Calculated properties

| Compound | Space group | Case | Functional | Remark | Ionization potential [eV] |
|---|---|---|---|---|---|
| AlGaSe$_3$ | #161 | (11$\bar{2}$0) surface plane, 6.4-Å-thick slab | DFT-PBEsol | doubtful: the cells may differ in a second way, such as a distortion that only some of them made, so their differences needn't come from the stated change | 5.62 |